formula, symmetry, method, result
ordered Cs0.5Rb0.5CdAs, "P4mm, #99", PBEsol, VRH shear modulus G 14.07 GPa; Young's modulus E in the Hill approximation 34.90 GPa; single-crystal elastic constant C11 59.10 GPa; single-crystal elastic constant C12 10.46 GPa; single-crystal elastic constant C13 12.50 GPa
RbAg2RhF6, R-3, PBEsol, VRH shear modulus G 12.45 GPa; Young's modulus E in the Hill approximation 33.81 GPa; single-crystal elastic constant C11 72.23 GPa; single-crystal elastic constant C12 47.75 GPa; single-crystal elastic constant C13 28.61 GPa
TaNb2Mo, Immm, PET-MAD-S 1.6 (machine-learned potential), VRH shear modulus G 52.38 GPa; Young's modulus E in the Hill approximation 139.8 GPa; isotropic Poisson ratio (VRH) 0.334; longitudinal wave velocity of the polycrystalline aggregate 4.388 km/s; transverse wave speed cT in a polycrystalline solid 2.190 km/s; Debye temperature derived from elastic moduli 281.3 K
Sr2AgSb, "R-3m, #166", PBEsol, VRH shear modulus G 25.04 GPa; Young's modulus E in the Hill approximation 61.62 GPa; isotropic Poisson ratio (VRH) 0.230; longitudinal wave velocity of the polycrystalline aggregate 3.568 km/s; transverse wave speed cT in a polycrystalline solid 2.112 km/s; Debye temperature derived from elastic moduli 224.3 K